Calculated properties

With revTPSS, we obtain for the Fe-Co-Ga compound FeCo5Ga2 (space group P4/mmm) a formation energy per atom of -0.2 eV per atom. Calculations on the cadmium zinc sulfide CdZn2S3 (space group Cc) with r2SCAN meta-GGA yield a κ_lat along the a axis at 300 K from the phonon Boltzmann equation in r2SCAN of 11.09 W/(m K), a r2SCAN lattice thermal conductivity κL in the b direction at 300 K from the phonon Boltzmann equation of 9.83 W/(m K), a lattice contribution to the c-axis thermal conductivity at 300 K from Boltzmann transport theory at the r2SCAN level of 10.74 W/(m K), a mean free path above which phonons carry half of the heat at 300 K (Boltzmann transport, r²SCAN) of 228.4 nm, a mean κ_lat at 300 K with no phonon–isotope scattering (r2SCAN phonon BTE) of 10.85 W/(m K) and a fractional four-phonon contribution to the inverse lifetime of heat-carrying phonons at 300 K from Boltzmann transport theory at the r2SCAN level of 17.4 %.